r2SCAN+rVV10 run on a single Ir adatom on Pt(111) under 1.5% of biaxial compression finished: adatom–Pt bond length (shortest) at the lowest-barrier diffusion transition state = 2.44 Å, adatom z coordinate at the saddle point of the easiest hop, with the clean surface's topmost atom at z = 0 = 1.84 Å, net atomic charge from Bader analysis at the saddle of the easiest hop = 0.15 e, Hirshfeld spin moment (absolute value) of the diffusing adatom at the top of the lowest hopping barrier = 1.58 Bohr magnetons